First-principles data

rhombohedral UCdNAs [#166] by HISS => total magnetic moment per atom 0.27 μB/atom